Calculated properties

[HSE06] InGa2Al3As4Sb2 (Cm), +1.5% axial strain in the [100] direction: calculated direct band gap = 0.774 eV
[LDA] AlBN2 (Pm), +1.5% biaxial strain in the (100) plane: calculated direct band gap = 3.161 eV
[HSE06] Pb3CdSSe3 (Imm2), biaxial ε∥ = -1%, (001) plane: calculated direct band gap = 1.563 eV
[revTPSS] wolframite-type InTaO4: calculated direct band gap = 4.025 eV
[HSE06+D3(BJ)] ZrSe3 (P2_1/m), uniaxial strain ∥ [010]: +2%, transverse dimensions constant: calculated direct band gap = 1.303 eV, energy relative to the unstrained structure = 3.874 meV atom⁻¹, uniaxial tensile stress (negative in compression) = 2.679 GPa
[HSE06] rock-salt ZnO (Fm-3m), -0.5% uniaxial strain along [111]: calculated direct band gap = 3.948 eV [expt.: unstrained ZnO (wurtzite, P63mc): band gap 3.35 eV (300 K, direct)]
[r²SCAN+D3(BJ)] BeAg2TiSe4 (I-42m): calculated direct band gap = 1.227 eV
[HSE06] RbHS (I4mm): calculated direct band gap = 3.891 eV
[MS2] ScInAl2N4 (P2/m): calculated direct band gap = 2.285 eV
[HSE06] gamma-CuI, at 2 gigapascals: calculated direct band gap = 2.837 eV [expt.: CuI (γ, F-43m) at ambient pressure: band gap 3.1 eV (direct)]
[HSE06] Mg6SeTe5 (R3), +3% (10-10) biaxial strain, out-of-plane dimension fixed: calculated direct band gap = 2.815 eV, energy relative to the unstrained structure = 15.00 meV atom⁻¹, mean in-plane stress σ∥ (positive = tensile) = 2.339 GPa
[HSE06] ordered In0.5Al0.5N (P3m1), uniaxial strain ∥ [1-100]: +1.6%, transverse dimensions constant: calculated direct band gap = 2.028 eV [expt.: In0.5Al0.5N (alloy, wurtzite, P63mc): optical gap 2.56 eV (film, sputtered on sapphire, degenerate n-type 10^20-10^21 cm-3, Burstein-Moss shifted)]